Computed values

Compound & Space group & Case & Functional & Substitution energy [eV] \\
\hline
BaPtSi & P2$_{1}$3 & iron-for-platinum substitution ($\mathrm{Fe_{Pt}}$), 1-in-8 replacement & MACE-MPA-0 (machine-learned potential) & 2.48 \\